{"compound": "B-Nb2O5", "space_group": "C2/c", "system": "F_i center", "method": "HSE", "remark": "the guest may have taken a host atom's site", "closest fluorine–niobium distance, charge state +4 [Å]": 2.02, "closest fluorine–niobium distance, charge state +2 [Å]": 2.03, "closest fluorine–niobium distance, charge state +1 [Å]": 2.01}